{"formula": "Mg3Ga7", "sg": "C2/m", "xc": "r²SCAN", "400–700 nm absorption cross section per volume of a sphere in water in the small-particle limit [μm²/μm³]": 4.1, "700–1350 nm absorption cross section per volume of a sphere in water in the small-particle limit [μm²/μm³]": 1.0}
{"formula": "BaRuRhAs2", "sg": "I-4m2", "xc": "r²SCAN", "optical dielectric constant (real part, 633 nm)": 3.2, "imaginary relative permittivity (2nk) at 633 nm": 16}